First-principles data

1. W₂Ir₃Zn (space group No. 123): DFT (r2SCAN) volume 14.5 Å³ per atom
2. Hf₂CN (space group No. 166): DFT (r2SCAN) shear modulus 199 GPa, Young's modulus 477 GPa, Poisson ratio 0.20, density 13.2 g/cm³, hydrostatic bulk modulus 264 GPa, universal anisotropy index 0.03